Compound & Symmetry & System & Method & Remark & Result \\
\hline
SrCa$_{2}$Ga$_{4}$ & Immm & +1.2% biaxial strain in the (001) plane & r²SCAN & doubtful: the k-mesh, or the interpolation on it, may be too coarse & smallest first-neighbour distance of gallium 2.517 Å \\
ScAgSeTe & R-3m & - & r²SCAN & without LO-TO splitting & ω$_{max}$(Γ) 219 1/cm \\